With HSE06 on r²SCAN geometries, we obtain for tin-doped GaP (F-43m) with a dopant concentration of 7.7×10²⁰ atoms/cm³ (3.12% of the gallium replaced) (regularly spaced neutral dopants, constrained to the pristine r2SCAN cell, no SO coupling) (remark: not checked against measurements; the sampled k-points may miss some valleys) a height of the Fermi level above the conduction band bottom of 0.224 eV.
With TASK on r²SCAN+rVV10 geometries, we obtain for γ-InSe (R3m) with Br on 3.12% of the Se sites (5.3×10²⁰ cm⁻³) (bulk layered crystal, periodic array of neutral dopants, site beside 3 In (in its layer's upper half, along z), at the undoped r2SCAN+rVV10 lattice, site symmetry 3m, no spin-orbit coupling) (remark: not checked against measurements; another form is close in energy, and other methods may prefer it) a Fermi level position above the conduction band edge of the undoped host in the rigid-band approximation (RBA) at the same electron count of 0.687 eV and a Fermi-level DOS of the undoped crystal in the rigid-band approximation (RBA) at the same electron density n of 4.5e+21 per eV per cm³.
Calculations on ZnSe (F-43m) with a substitutional chlorine concentration of 1.4×10²¹ cm⁻³ (6.25% of the selenium sublattice) (regularly spaced neutral dopants, constrained to the pristine r2SCAN cell, no SO coupling) with TASK on r²SCAN geometries (remark: not checked against measurements; the sampled k-points may miss some valleys) yield a height of the Fermi level above the conduction band bottom of 1.211 eV.